Q: What does DFT-r2SCAN give for BaCaBiSbO6 [R3] (remark: doubtful)?
A: The directionally averaged hole effective mass (harmonic mean) is 1.276 m₀.

Q: What does optB88-vdW give for TaTe2H [R3m] (remark: doubtful)?
A: The directionally averaged hole effective mass (harmonic mean) is 0.447 m₀.

Task: estimate the DFT-PBEsol result for Cd4ZnS3Se2 [Imm2].
Answer: directionally averaged hole effective mass (harmonic mean) 0.252 m₀, G_Hill 18.91 GPa, Young's modulus E in the Hill approximation 51.28 GPa, ν_VRH 0.356 and polycrystalline longitudinal elastic wave velocity v_l 4.042 km s⁻¹

Q: What does r²SCAN+D3(BJ)-ATM give for Al3GaN3P [Cm] (remark: doubtful)?
A: The directionally averaged hole effective mass (harmonic mean) is 0.415 m₀.

Q: What does DFT-r2SCAN give for Ca2Br7Cl [P1]?
A: The directionally averaged hole effective mass (harmonic mean) is 1.520 m₀, the Γ-point frequency of the computational cell's topmost phonon branch is 292.0 1/cm and the enthalpy of mixing ΔH_mix from the P-1 end members CaCl4 and CaBr4 is 25.68 meV/atom.

Q: What does TASK give for Na3Tl2InO6 [C2/m]?
A: The directionally averaged hole effective mass (harmonic mean) is 1.371 m₀.

Q: What does HLE16 give for MgZn4SSe4 [R3m]?
A: The directionally averaged hole effective mass (harmonic mean) is 0.579 m₀.

Task: estimate the MVS result for SrZnAl2O5 [C2].
Answer: directionally averaged hole effective mass (harmonic mean) 2.143 m₀

Q: What does DFT-HSE06 give for potassium hexabromohafnate (K2HfBr6) [C2/m] (remark: doubtful)?
A: The directionally averaged hole effective mass (harmonic mean) is 1.527 m₀.

Q: What does r²SCAN+D4 give for Cd2InPN4 [Pmn2_1]?
A: The directionally averaged hole effective mass (harmonic mean) is 1.089 m₀.

Task: estimate the HSEsol+SOC result for CaN6 [P2_1/m].
Answer: directionally averaged hole effective mass (harmonic mean) 2.611 m₀ and Γ-point frequency of the computational cell's topmost phonon branch 2343 1/cm

Task: estimate the TM result for ScAgSe2 [P-42_1m].
Answer: directionally averaged hole effective mass (harmonic mean) 0.422 m₀

Task: estimate the DFT-PBEsol result for Hf2PbGeO8 [Cmmm].
Answer: directionally averaged hole effective mass (harmonic mean) 1.852 m₀, G_Hill 92.13 GPa, Young's modulus E in the Hill approximation 239.4 GPa, ν_VRH 0.299 and polycrystalline longitudinal elastic wave velocity v_l 6.040 km s⁻¹

Q: What does TASK give for Mg4AlNbO8 [F-43m]?
A: The directionally averaged hole effective mass (harmonic mean) is 1.927 m₀.

Task: estimate the TASK result for TiSiC2 [P63mc].
Answer: directionally averaged hole effective mass (harmonic mean) 0.706 m₀

Task: estimate the r²SCAN+D3(BJ) result for BeAuVO4 [I-4] (remark: doubtful).
Answer: directionally averaged hole effective mass (harmonic mean) 2.264 m₀

Q: What does vdW-DF give for magnesium iron hydride (Mg2FeH6) [Fm-3m] (remark: doubtful)?
A: The directionally averaged hole effective mass (harmonic mean) is 6.364 m₀.

Q: What does DFT-r2SCAN give for In3Al2P4As [Imm2]?
A: The directionally averaged hole effective mass (harmonic mean) is 0.255 m₀.

Q: What does MGGAC give for CsKPdH2 [I4mm]?
A: The directionally averaged hole effective mass (harmonic mean) is 1.536 m₀.

Task: estimate the DFT-r2SCAN result for Mg5ZnS3Se3 [R3].
Answer: directionally averaged hole effective mass (harmonic mean) 0.700 m₀

Task: estimate the TASK result for Lu2S2Te [P-3m1].
Answer: directionally averaged hole effective mass (harmonic mean) 0.404 m₀

Q: What does HLE16 give for Mg3Zn5S7Se [P3m1]?
A: The directionally averaged hole effective mass (harmonic mean) is 0.669 m₀.

Task: estimate the DFT-r2SCAN result for ScGa2N3 [Imm2] (remark: doubtful).
Answer: directionally averaged hole effective mass (harmonic mean) 2.003 m₀

Q: What does DFT-r2SCAN give for K2SrOsO6 [Fm-3m] (remark: doubtful)?
A: The directionally averaged hole effective mass (harmonic mean) is 2.810 m₀.